Task: estimate the DFT-PBEsol result for a lone Pd ad-atom on Ag(111) (unreacted on the surface) (remark: the same calculation in r2SCAN+rVV10 missed its lab check).
Answer: Eb = E_slab + E_atom − E_slab+atom 2.97 eV

Task: estimate the DFT-PBEsol result for a lone Ge ad-atom on Zr(0001).
Answer: minimum adatom–Zr distance at the TS of the lowest-barrier hop 2.65 Å, zTS − z_top(clean) for the lowest-barrier hop 1.86 Å and absolute Hirshfeld spin moment of the adatom at the saddle point of the easiest hop 0.00 μ_B

Task: estimate the HISS result for interstitial O at the interface between SiO₂ and Si₀.₇₅Ge₀.₂₅(001) strained to the Si lattice (3.7 Å past interface 2 into the amorphous SiO₂, for q = 0 bound to 1 O + 1 Si, for q = -2 bound to 2 Si) (remark: one site in one model; its depth differs with its charge; the same calculation in HSE06 missed its lab check).
Answer: thermodynamic charge transition level ε(0/-1) referenced to the Si₀.₇₅Ge₀.₂₅ valence band maximum 0.03 eV

Q: What does r2SCAN+rVV10 give for the band of the bend of OH bonded to two Hf (the highest in wavenumber of 4 such; one mode per cell) at the reacting site after the step O-H* + SiCl4 → O-SiCl3* + HCl on (1̄11) facet of monoclinic HfO₂ hydroxylated to 2.3 terminal and 2.3 bridging OH sites per nm² (in-plane cell area of 1.3 nm²) (remark: such values missed their lab check in r2SCAN+rVV10; the product may have lower forms)?
A: The wave number (harmonic) is 1041 cm⁻¹ and the harmonic frequency with H replaced by D is 760 cm⁻¹.